Computed values

DFT (PBE) predicts that GaN<sub>4</sub>Sc<sub>3</sub> in P6<sub>3</sub>mc, no. 186 has a density of 4.140 g/cc, a mean nearest-neighbour distance of 2.050 Å, an a-axis length of 7.306 Å, a lattice constant c of 4.522 Å and an average of the 4 shortest interatomic distances from the Sc site of 2.162 Å.

DFT (PBEsol) gives HfCr in P-6m2 a density of 11.15 g/cc, a mean nearest-neighbour distance of 2.775 Å, an a-axis length of 3.036 Å, a lattice constant c of 4.302 Å and an average of the 12 shortest interatomic distances from the Cr site of 2.905 Å.